crystal, system, method, Ni-C distance (bond that the reaction breaks) [Å], Ni-C Mayer bond order (bond that the reaction breaks), H-P distance (bond that the reaction breaks) [Å], H-P Mayer bond order (bond that the reaction breaks), Ni-P distance (bond that the reaction forms) [Å], Ni-P Mayer bond order (bond that the reaction forms)
product complex of the gas-phase protolysis NiCp2 + PH3 → Ni(PH2)Cp + CpH, triplet, ωB97X-D3(BJ), 2.53, 0.36, 4.88, 0.00, 2.26, 1.00